DFT results

Formula, Case, Method, Remark, Result
Cl_O in amorphous In-Ga-Zn-O (In:Ga:Zn = 4:1:1), "Fermi level at E_c, reference states 1/2 Cl₂ and 1/2 O₂, first shell of the O site before defect formation: Ga 2.00 Å, Zn 2.07 Å, In 2.27 Å, In 2.30 Å", HSE06 (relaxed in HSE06), a learned potential made the glass; not checked against measurements; one site in one model; includes a lasting rearrangement of the glass, energy of formation for charge state +1 1.21 eV
O interstitial in amorphous In-Ga-Zn-O (In:Ga:Zn = 2:1:3), "at a site where it rests at charge 0 as a peroxide ion, with O bonded to Zn at 1.99 Å, Zn at 2.01 Å, Zn at 2.41 Å, and O bonded to Zn at 2.05 Å, Zn at 2.18 Å, In at 2.27 Å, Fermi level at the conduction band minimum, against ½O2", DD-PBE0, "a learned potential made the glass; not checked against measurements, and a related check on crystals missed; one site in one model; includes a lasting rearrangement of the glass", energy of formation for charge state 0 0.86 eV; energy of formation for charge state -2 -0.89 eV
cyclo-CCCH(O)CCHCH_ads at the Mo(111) surface, -, r²SCAN+rVV10//rev-vdW-DF2, the same calculation in rev-vdW-DF2 missed its lab check, "formation energy relative to H₂O(g), CH₄(g) and H₂(g) 6.94 eV"
V_O defect in the interface region of Al₂O₃ on Si(001), "3.8 Å into the amorphous Al2O3 from interface 2, the lower (001) face of Si against Al2O3, at a site bonded to 3 Al, Fermi level at the VBM of Si, against O2 molecules", HISS, one site in one model; includes a wider rearrangement of the stack; not converged with the cell's size; an unsure charge correction; a lower structure may be missing; not checked against measurements, formation energy for a defect charge of +2 5.15 eV
RuH(PF3)2 adsorbed on Ru/Si-terminated CsCl-type RuSi(110), -, RPBE//rev-vdW-DF2, the same calculation in rev-vdW-DF2 missed its lab check, "formation energy (reference phases: Ru(s), HF(g), PH₃(g), H₂(g)) -3.19 eV"
the Rh adatom on fcc Rh(311), "in a larger cell of 165 sites, ideal cut", DFT-PBEsol, not checked against measurements, formation energy relative to the bulk 0.48 eV
interstitial oxygen in amorphous indium zinc oxide (In:Zn = 5:1), "at a site where it rests at charge 0 as a peroxide ion, with O bonded to In at 2.13 Å, In at 2.21 Å, and O bonded to In at 2.14 Å, In at 2.33 Å, In at 2.63 Å, Fermi level at the conduction band minimum, against ½O2", DFT-r2SCAN, "a learned potential made the glass; not checked against measurements, and a related check on crystals missed; a single hole may be bound too weakly; one site in one model", energy of formation for charge state -1 0.79 eV
Ru(CH₂C(CH)CH₂)(CO)₃ adsorbed on RuAl(100) terminated by a layer of Al atoms, -, optB88-vdW//rev-vdW-DF2, the same calculation in rev-vdW-DF2 missed its lab check, "formation energy (reference phases: Ru(s), CH₄(g), H₂O(g), H₂(g)) 7.18 eV"